Calculations on CaHBr (space group Cmcm) with r2SCAN+SOC yield a valence spin splitting of 0.00 meV, a valence spin splitting coefficient α of 0.00 eV Å, a conduction spin splitting of 0.00 meV and a conduction spin splitting coefficient α of 0.00 eV Å.

Calculations on PdZn3 (space group Pmmn) with r2SCAN yield an electrons per atom (filled shells, Pd 4d) of 9.6, a band centre from the Fermi level (filled shells, Pd 4d) of -3.54 eV, an electrons per atom (filled shells, Zn 3d) of 10 and a band centre from the Fermi level (filled shells, Zn 3d) of -7.74 eV.